First-principles data

interstitial H in amorphous In-Ga-Zn oxide (In:Ga:Zn = 5:1:3), 168-atom sample no. 5 by r2SCAN (remark: a learned potential made the glass; not checked against measurements; the RPA puts such levels lower in energy; the trap may ionise in a larger cell) → transition level below conduction band (+1/-1, between each charge's most stable site) -1.18 eV
uncovered (110) face of tungsten, surface W atom (bonded to 10 W, and to Cl and Al of the adsorbate; 0.1 Å above the adsorbate-free surface's top heavy atom; one of 2 alike) beside reacted AlCl3 (split into AlCl (on W) and 2 × Cl (on W)), coverage 0.88 × 10¹⁴ cm⁻² by r2SCAN+rVV10 (remark: other products may be lower) → shortest bond length W-W 2.70 Å, longest bond length W-W 3.27 Å, bond length W-Cl (to the adsorbate) 2.58 Å, bond length W-Al (to the adsorbate) 2.64 Å
clean (110) facet of Mo, reaction [C5H14NSi]* + TaCl5 → Cl* + [C5H14NSi]TaCl4* at a full inhibitor layer of (dimethylamino)trimethylsilane (bound by SiMe3(NMe2) → SiC5H14N* + ½ H2; 2.0 per nm²), at a gas pressure of 10 Pa, in a 1.54 nm² simulation cell by transition-state theory on r2SCAN+rVV10 (remark: not checked against measurements; an upper limit; with estimated vibrations) → log10 of the reaction probability per collision (400 °C) 0.0
gaseous MoO2Cl(OH)⁺, doublet, cation of: chloro(hydroxo)dioxomolybdenum by ωB97X-D3(BJ) → shortest Mo-O distance (center to ligand) 1.636 Å, longest Mo-O distance (center to ligand) 1.819 Å, Mo-Cl distance 2.175 Å, smallest Cl-Mo-O angle 110 degrees, largest Cl-Mo-O angle 112 degrees, smallest O-Mo-O angle 101 degrees
ZB AsGa, ruthenium dopant on a gallium site, total spin moment of 0 μB in the +1 charge state and 1 μB in the 0 charge state by r2SCAN (remark: from an extrapolated curve; such barriers missed their lab check, and real ones can be far lower) → classical capture barrier from the configuration-coordinate curves (electron capture at charge +1) 0.18 eV
bare (110) face of NiAl, F atom (bonded to C; one of 3 alike) of intact adsorbed CF3, coverage 1.08 × 10¹⁴ cm⁻² by r2SCAN ΔSCF on r2SCAN+rVV10 geometries (remark: its lab check passed, but had no case like this; at best metastable, as a reacted form is lower) → core-level F 1s binding energy (from the Fermi level, calibrated to one measured line) 685.90 eV
the gas-phase dissociative electron attachment e⁻ + HfHF3 → HfHF2 + F⁻ by B2GP-PLYP-D3(BJ)//ωB97X-D3(BJ) (remark: not checked against measurements) → thermochemical threshold energy at 0 K 3.77 eV
amorphous indium gallium zinc oxide with an atomic ratio of In:Ga:Zn = 1:1:2, O atom (bonded to 1 In, 1 Ga and 1 Zn; 3.15 Å from the defect) at an O vacancy (charge +2; the missing O was bonded to 2 In and 2 Zn; nearest metals Zn at 1.7 Å, In at 2.6 Å, Ga at 3.0 Å, Zn at 3.1 Å and Zn at 3.2 Å) by HSE06 on r2SCAN geometries (remark: such values missed their lab check; a learned potential made the glass; includes a lasting rearrangement of the glass) → quadrupole coupling C_Q of ¹⁷O 7.21 MHz